DFT results

crystal, space group, case, method, calculated energy band gap [eV]
hexagonal BaCuSb, P6_3/mmc, +1% (10-10) biaxial strain, DFT (PBEsol), 0.00
YCo2NiGa4, R-3m, -, PBEsol+DMFT, 0.00